Compound  Case  Functional  Remark  Length of the shortest adsorbate-to-surface O-In bond [Å]  Length of the shortest adsorbate-to-surface C-O bond [Å]  Largest C-O bond length change upon adsorption [Å]
CO₂ on hydroxylated bixbyite In₂O₃(111) with 3.4 bridging OH per nm²  associative (non-dissociative) adsorption at 0.56 nm⁻²  r2SCAN+rVV10  a bond of the surface opens  2.23  1.40  0.086